Simulation summary

an adlayer of CH3C on Co(0001), 0.85 nm² cell
functional: r2SCAN+rVV10//rev-vdW-DF2
remark: not checked against measurements; its magnetic state may differ from rev-vdW-DF2's
E$_{form}$ per adsorbate (mean, 10.6 nm⁻², reference states CH$_4$(g), H$_2$(g)): 2.21 eV

free pair of neutral boron atoms, lowest-lying state found, unrestricted orbitals
functional: scalar-relativistic r2SCAN
net number of unpaired electrons at 1.2 Å: 4
net number of unpaired electrons at 1.3 Å: 4

amorphous InGaZnO4, Ga atom (bonded to 4 O; 3.38 Å from the defect) at an O vacancy holding one H (charge +1; as H on metal; the missing O was bonded to 2 Ga and 1 Zn; nearest metals Zn at 2.2 Å, Ga at 2.2 Å, Ga at 2.4 Å, Zn at 2.8 Å and Ga at 3.2 Å)
functional: r²SCAN
remark: not checked against measurements; a learned potential made the glass; without the cell's charged background, about 0.2 eV higher per unit of positive charge; with the core hole its sign may differ
initial-state Ga 1s core-level binding energy shift relative to the Ga average in the defect-free film: -0.03 eV
defect-induced initial-state shift in the Ga 1s binding energy of the same atom: -0.06 eV

oxygen vacancy near the a-Al$_2$O$_3$/a-InGa$_3$Zn$_2$O$_8$ interface, 6.7 Å into the amorphous InGa3Zn2O8 from interface 2, total charge +1, reaction: H in the O vacancy → the vacancy + H on a nearby anion
functional: HISS + transition-state theory with a kT/h prefactor
remark: one path at one site in one model; more than one step, with one saddle converged; not checked against measurements
base-10 logarithm of the zero-point-corrected forward rate in s⁻¹ at 125 °C: -7.5
base-10 logarithm of the zero-point-corrected forward rate in s⁻¹ at 400 °C: 1.1

non-crystalline Si$_3$N$_4$ with 4.3 surface NH$_2$ and 4.3 surface NH per square nanometer, reaction N-H* + Hf(OtBu)4 → N-Hf(OtBu)3* + tBuOH (Hf(OtBu)4 = tetrakis(tert-butoxo)hafnium) at a full inhibitor layer of butanal (bound by butanal → C4H8O*; 0.9 per nm²), 1.16 nm² supercell
functional: optB88-vdW//r2SCAN+rVV10
remark: not checked against measurements; its edge-sharing tetrahedra may be unusually reactive; one patch of a glass that a learned potential made; the slab has a lower form
energy change of reaction from isolated reactants to adsorbed products: -1.63 eV

metathesis reaction TiI4 + Al(C2H5)3 → Ti(C2H5)I3 + Al(C2H5)2I in the gas phase
functional: transition-state theory with Eckart tunneling on ωB97M-V//ωB97X-D3(BJ)
remark: not checked against measurements; overstated, as the saddle lies below the reactants
log10 of the per-collision reaction probability at 100 °C in the high-pressure limit: -5.0
log10 of the per-collision reaction probability at 200 °C in the high-pressure limit: -5.3
log10 of the per-collision reaction probability at 300 °C in the high-pressure limit: -5.5
log10 of the per-collision reaction probability at 400 °C in the high-pressure limit: -5.6

Ru, Rh$_\text{Ru}$ center
functional: r²SCAN
remark: the same calculation in PBEsol missed its lab check
trace of the relaxation volume tensor: 0.1 Å³
slope of the defect formation energy versus biaxial strain in the (001) plane (tensile positive): -1 meV/%
strain derivative of the defect formation energy under uniaxial tension along [100]: 0 meV/%

zinc-blende Ge$_{0.5}$Si$_{0.5}$ (space group F$\bar{4}$3m), Zr$_\text{Ge}$ center, modeled as ordered, uncharged defect, with off-centering of the zirconium atom
functional: PBEsol (partly with r2SCAN force constants) + T-matrix and Boltzmann transport
remark: the same calculation in r2SCAN missed its lab check; from a small supercell, whose images affect the defect strongly; the real, disordered material conducts heat much less well
defect density required to reduce the lattice thermal conductivity by 10% at room temperature: 2.7e+18 cm^-3
defect density required to reduce the lattice thermal conductivity by 50% at room temperature: 4.1e+19 cm^-3

F at the coincidence interface of Cu(111) with β-Si3N4(0001), one solute atom per 0.50 nm², matched at 9:1 surface cells, rotated by 0°, Si3N4 strained by -0.3% and -0.3%
functional: r²SCAN
remark: not checked against measurements; an idealized interface, with no sites tried inside the Si3N4; the conductor would break within itself first; the fracture surfaces are metastable; includes a transfer of charge that parted faces wouldn't have
solute segregation energy to the free Si$_3$N$_4$ fracture surface relative to a substitutional site in bulk Cu (negative if bound): -3.73 eV

reaction W((CH3)3CN)2* → W(CH3C(CH2)(CH3)N)((CH3)3CN)* + H* on W(110)
functional: harmonic transition-state theory on optB88-vdW//rev-vdW-DF2
remark: the same calculation in rev-vdW-DF2 missed its lab check on barriers
log10(k$_f$/s⁻¹) at 200 °C: 3.1
log10(k$_f$/s⁻¹) at 300 °C: 4.5
log10(k$_f$/s⁻¹) at 400 °C: 5.6

free pair of neutral germanium and krypton atoms, lowest state found, head-on (180° c.m. scattering), c.m. energies
functional: scalar-relativistic MP2
remark: not checked against measurements
turning-point distance for a collision energy of 1000 eV: 0.610 Å
turning-point distance for a collision energy of 3000 eV: 0.4233 Å

freestanding ZrO$_2$ membrane with (111) faces and 5 cation layers, derived from the polar oIII polymorph (Pca2_1), polar c axis, 1 × (3 O → 2 N) per 46 Å² cell on each surface
functional: one-shot HSE06 on r2SCAN+rVV10 orbitals and geometries
remark: not checked against measurements; includes the effect of the field from its faces' net charge; it may have no barrier to the lower form; only metastable
excess energy normalised to surface area, averaged over both sides, taking the crystal and free NH$_3$ and H$_2$O at 0 K as zero: 2.902 J/m²
E − E$_{ref}$ (ref.: bulk monoclinic P21/c with isolated NH$_3$ and H$_2$O at 0 K): 891.2 meV per cation
ΔE$_{rxn}$ for the bare film reacting with NH$_3$ to release H$_2$O, per 3 O exchanged for 2 N (negative = exothermic): 4.731 eV

TiAl3 (space group I4/mmm), Ni on Al's site, the lowest of the inequivalent sites, rich limits set by the pure elements or spontaneous vacancies, ignoring other compounds
functional: PBEsol on r2SCAN geometries
remark: not checked against measurements
heat of solution of bulk nickel at the Ti-rich limit: -0.07 eV
heat of solution of bulk nickel at the Al-rich limit: 0.47 eV

MoOI on the Mo/Si-terminated (110) surface of tetragonal MoSi$_2$
functional: r2SCAN+rVV10//rev-vdW-DF2
remark: the same calculation in rev-vdW-DF2 missed its lab check
adsorption energy E$_{ads}$ (negative = bound): -5.55 eV
formation energy referenced to solid Mo and gas-phase HI, H$_2$O and H$_2$: -2.32 eV

baddeleyite-type HfO$_2$, Os$_\text{Hf}$ center, overall spin moment 2 μB when the defect charge is +2, 3 μB when it is +1
functional: DD-r2SCAN
(2+/+) CTL above the VBM: 1.59 eV
(2+/+) CTL below the CBM: 4.99 eV

a 2-atom Cu cluster on bare cubic TaN(100), distorted, lowest form found, unreacted with the surface
functional: r2SCAN+rVV10
remark: this method missed its lab check; the slab's magnetism may be an artefact; a cluster changed between flat and heaped in this method; the heaped form may be barely stable, or a saddle; a soft, vacancy-free slab, unlike the real crystal
binding energy per atom relative to isolated adatoms (positive = bound): 0.49 eV
ΔE for detaching one adatom to infinite separation on the surface: 0.99 eV
energy per metal atom referenced to the bulk phase of the metal: 1.25 eV
E$_b$/n relative to isolated gas-phase atoms (positive = bound): 2.88 eV

dissociation of an isolated SiHClBr$_2$ molecule into SiHBr$_2$ and Cl⁻ upon capture of a free electron
functional: ωB97M-V//ωB97X-D3(BJ)
remark: not checked against measurements
thermodynamic threshold energy at 0 K: 1.09 eV

Al(CH$_3$)$_3$Br* on Mo(321)
functional: optB88-vdW//rev-vdW-DF2
remark: the same calculation in rev-vdW-DF2 missed its lab check; some starts fell apart, so it may be short-lived
formation energy referenced to solid Al and gas-phase HBr, CH$_4$ and H$_2$: -1.82 eV

ordered Hf$_{0.5}$Zr$_{0.5}$O$_2$ (space group Pc), C$_\text{O}$-v$_\text{O}$ associate, polar orthorhombic phase, Hf and Zr in alternate (001) planes, charge +1, spin 1/2, on the O site with 2 Hf and 2 Zr at a mean 2.19 Å and the O site with 2 Hf and 2 Zr at a mean 2.19 Å, about C1 symmetry, nucleus: Zr with 6 O at 2.06 to 2.37 Å and 1 C at 2.45 Å, 2.45 Å from the atom with the most spin
functional: DD-PBE0 on HSE06 geometries
remark: this charge is never the stable one
quadrupolar coupling constant of ⁹¹Zr: -17.8 MHz
site spin magnetisation (Voronoi-cell integration): 0.041 electrons

Pt$_5$GaP (space group P4/mmm), after r2SCAN structural relaxation
functional: r2SCAN + spin-orbit coupling + Boltzmann transport with a constant relaxation time
remark: the same calculation in r2SCAN missed its lab check on Hall coefficients for a constant mean free path; the lattice has imaginary phonons at 295 K in one or more functionals; a component's sign depends on the scattering that is assumed
weak-field ordinary Hall coefficient at 295 K with the magnetic field along the a axis: 9.98 ×10⁻¹⁰ m³/C
ordinary weak-field Hall coefficient at 295 K with the field along the c axis (negative for electron-like carriers): 2.17 ×10⁻¹⁰ m³/C
directionally averaged low-field Hall coefficient R$_0$ at T = 295 K: 7.37 ×10⁻¹⁰ m³/C

CdI2-type PdTe$_2$, after r2SCAN structural relaxation
functional: HSE06 + Boltzmann transport with a constant mean free path
remark: the same calculation in r2SCAN missed its lab check; without dispersion, so weakly bound layers or chains may lie too far apart
weak-field ordinary Hall coefficient at 295 K with the magnetic field along the a axis: -4.29 ×10⁻¹⁰ m³/C
ordinary weak-field Hall coefficient at 295 K with the field along the c axis (negative for electron-like carriers): -5.67 ×10⁻¹⁰ m³/C
directionally averaged low-field Hall coefficient R$_0$ at T = 295 K: -4.75 ×10⁻¹⁰ m³/C

wurtzite AlN (space group P63mc), vacancy of N, charge +2, spin 1/2, about C3v symmetry, nucleus: Al with 4 N at 1.88 to 1.89 Å, 3.14 Å from the atom with the most spin
functional: HSE06
remark: the isotropic part lacks core polarization
isotropic hyperfine parameter a for ²⁷Al: 9.21 MHz
b(²⁷Al) = (A$_∥$ − A$_{iso}$)/2: 0.38 MHz

amorphous In-Ga oxide (In:Ga = 2:1), In atom (bonded to 6 O; 3.76 Å from the defect) at an O vacancy holding one H (charge -1; as H on metal; the missing O was bonded to 3 In and 1 Ga; nearest metals In at 1.7 Å, Ga at 2.2 Å, In at 2.2 Å, Ga at 2.5 Å and Ga at 3.5 Å)
functional: LAK on r2SCAN geometries
remark: such values missed their lab check, which had only other elements; a learned potential made the glass; metals trap two of the electrons, and in HSE06 such forms are almost never as stable as charge +1
C_Q (e²qQ/h) of ¹¹⁵In: 63 MHz

reaction SiN* → N* + Si* on Si-terminated MnP-type RhSi(011) (axes b < a < c)
functional: RPBE//rev-vdW-DF2
E$_a$ from the adsorbed reactant: 1.18 eV

gadolinium-doped wurtzite AlN (25% of cation sites), 0 GPa, Al$_{36}$Gd$_{12}$N$_{48}$ quasirandom supercell, single configuration
functional: HSE06
static dielectric constant perpendicular to c at fixed strain: 10.03
static dielectric constant along c at fixed strain: 12.51

one W adatom at the triangular-microfaceted B step of the Pt(111) surface
functional: transition-state theory on RPBE with PBEsol's prefactor
remark: the same calculation in r2SCAN+rVV10 missed its lab check on barriers; the adatom is metastable, as it's lower once it enters or rearranges the surface
step-down hop rate per path at 25 °C: 3.6e-09 s⁻¹
step-down hop rate per path at 100 °C: 6.2e-05 s⁻¹
step-down hop rate per path at 250 °C: 4.2 s⁻¹
step-down hop rate per path at 400 °C: 2000 s⁻¹

amorphous In-Ga-Zn-O (In:Ga:Zn = 5:1:3), O atom (bonded to 2 In and 1 Zn; 3.91 Å from the defect) at interstitial H (charge -1; as H on metal; nearest metals In at 1.8 Å, Ga at 2.0 Å, Ga at 2.6 Å, Zn at 2.8 Å and In at 3.4 Å)
functional: r²SCAN
remark: such values missed their lab check; a learned potential made the glass; usually not the lowest form at this charge
C_Q(¹⁷O): 3.73 MHz
EFG asymmetry parameter η: 0.78

free pair of neutral cobalt and iridium atoms, best candidate found for the electronic ground state
functional: scalar-relativistic r2SCAN
HOMO energy at 0.8 Å: -4.73 eV
HOMO energy at 0.9 Å: -4.63 eV
HOMO energy at 1 Å: -4.48 eV
HOMO energy at 1.1 Å: -4.26 eV
HOMO energy at 1.2 Å: -4.33 eV
HOMO energy at 1.3 Å: -4.26 eV

dissociation of an isolated IrOI molecule into IrI and O⁻ upon capture of a free electron
functional: CCSD(T)//ωB97X-D3(BJ)
remark: not checked against measurements; some of this molecule's thresholds have a large triples correction; a ground state's spin is unsure
thermodynamic threshold energy at 0 K: 3.66 eV

Pt2Si (space group I4/mmm), (110) top surface, current along [1-11], single crystal with fully diffuse surfaces
functional: r2SCAN + a Boltzmann size-effect model
remark: not checked against measurements; its bulk resistivity comes from a calculation that missed its lab check
295 K resistivity of a 5 nm-thick film: 18.6 μΩ·cm
295 K resistivity of a 10 nm-thick film: 11.7 μΩ·cm
295 K resistivity of a 20 nm-thick film: 7.86 μΩ·cm

gaseous ZnEt(NEt2), name: (diethylamido)(ethyl)zinc
functional: ωB97M-V//ωB97X-D3(BJ)
remark: the ion is at best metastable
weight of Zn-centered 4s orbitals in the relaxed anion's excess-electron orbital: 39 %
weight of C-centered 2p orbitals in the relaxed anion's excess-electron orbital: 11 %
weight of C-centered 2s orbitals in the relaxed anion's excess-electron orbital: 5 %
weight of N-centered 2p orbitals in the relaxed anion's excess-electron orbital: 4 %
excess-electron MO fraction outside the free atoms' occupied AO shells (optimized anion): 35 %
RMS orbital radius of the additional electron in the relaxed negative ion: 2.5 Å

Ru$_2$B$_3$ (space group P6$_3$/mmc)
functional: r2SCAN + Boltzmann transport
remark: this method missed its lab check
a-axis phonon-limited resistivity at 673 K: 11.9 μΩ·cm
phonon-limited electrical resistivity along c at 673 K: 24.1 μΩ·cm
direction-averaged phonon-limited resistivity at 673 K: 14.3 μΩ·cm